{"formula": "TiMoB", "sg": "#63", "xc": "the RPA on the rivals' mixture (on r2SCAN's orbitals)", "RPA energy relative to competing phases [meV per atom]": -5}
{"formula": "B₈O", "sg": "#8", "xc": "the RPA on the rivals' mixture (on r2SCAN's orbitals)", "RPA energy relative to competing phases [meV per atom]": 23}